Simulation summary

Task: estimate the MACE-MPA-0 (machine-learned potential) result for Tl2CuCl2Br2 (I4/mmm) (+2% biaxial strain in the (110) plane).
Answer: energy relative to the unstrained cell 1.863 meV/atom and mean in-plane stress, positive in tension 0.451 GPa

Task: estimate the GGA-PBEsol result for Rb2K2AgAuP2 (Pm) (-1.5% biaxial strain in the (010) plane).
Answer: energy relative to the unstrained cell 2.067 meV/atom and mean in-plane stress, positive in tension -0.761 GPa

Q: What does r²SCAN give for AgCd intermetallic (#221) ((001) biaxial strain, ε = +2.25%) (remark: doubtful)?
A: The energy relative to the unstrained cell is 1.745 meV/atom.

Q: What does MACE-MPA-0 (machine-learned potential) give for Zr₈Rh₂FeNi intermetallic (#90) ((001) biaxial strain, ε = -1.5%)?
A: The energy relative to the unstrained cell is 5.551 meV/atom and the mean in-plane stress, positive in tension is -3.099 GPa.

Q: What does r²SCAN give for chalcopyrite ZnSnAs₂ (#122) (+1.6% uniaxial strain parallel to [110])?
A: The energy relative to the unstrained cell is 1.803 meV/atom and the uniaxial stress, positive in tension is 1.454 GPa.

Task: estimate the PET-OMat-S (machine-learned potential) result for Zr₈MnNi intermetallic (#12) (-1.5% uniaxial strain parallel to [010]).
Answer: energy relative to the unstrained cell 1.541 meV/atom and uniaxial stress, positive in tension -1.627 GPa

Q: What does MACE-MPA-0+D3(BJ) (machine-learned potential) give for CuAlF₆ (copper aluminum fluoride) (#147) ((0001) biaxial strain, ε_∥ = -2.4%, ε_⊥ = 0)?
A: The energy relative to the unstrained cell is 3.191 meV/atom and the mean in-plane stress, positive in tension is -1.940 GPa.

Task: estimate the r²SCAN result for In₃Ga₄BSb₈ (#156) (-1.2% uniaxial strain parallel to [112̄0]).
Answer: energy relative to the unstrained cell 0.922 meV/atom and uniaxial stress, positive in tension -0.873 GPa

Q: What does r²SCAN give for C11b Cr₂Al (#139) (uniaxial [100] strain of +2%, laterally clamped) (remark: doubtful)?
A: The energy relative to the unstrained cell is 5.542 meV/atom.

Task: estimate the r²SCAN result for NiPbH₆ (nickel lead hydride) (#166) ((101̄0) biaxial strain, ε = -2.4%).
Answer: energy relative to the unstrained cell 3.414 meV/atom and mean in-plane stress, positive in tension -2.349 GPa

Q: What does r2SCAN+rVV10 give for Cs₂CoSeSF (#8) (+1% uniaxial strain parallel to [112̄0])?
A: The energy relative to the unstrained cell is 0.517 meV/atom and the uniaxial stress, positive in tension is 0.729 GPa.

Task: estimate the PET-OMat-S (machine-learned potential) result for La₂CoAg intermetallic (#11) (+1.5% uniaxial strain parallel to [010]) (remark: doubtful: it relaxed to a cell whose proportions differ from the given one's by over 8%).
Answer: energy relative to the unstrained cell 0.125 meV/atom and uniaxial stress, positive in tension 0.077 GPa

Task: estimate the GGA-PBEsol result for Ba₄PbSeI₂ (#10) ((001) biaxial strain, ε = -1.5%).
Answer: energy relative to the unstrained cell 2.192 meV/atom and mean in-plane stress, positive in tension -0.494 GPa

Task: estimate the SevenNet-l3i5+D3(BJ) (machine-learned potential) result for orthorhombic CaZrO₃ ((010) biaxial strain, ε = +2.4%).
Answer: energy relative to the unstrained cell 15.23 meV/atom and mean in-plane stress, positive in tension 7.596 GPa

Task: estimate the GFN1-xTB (tight binding) result for MoCo₃Si₄ (molybdenum cobalt silicide) (#146) ((0001) biaxial strain, ε = -0.5%).
Answer: energy relative to the unstrained cell 0.387 meV/atom and mean in-plane stress, positive in tension -0.848 GPa

Q: What does GGA-PBEsol give for PtS (platinum sulfide) (#84) ((100) biaxial strain, ε = +1%)?
A: The energy relative to the unstrained cell is 2.177 meV/atom and the mean in-plane stress, positive in tension is 2.108 GPa.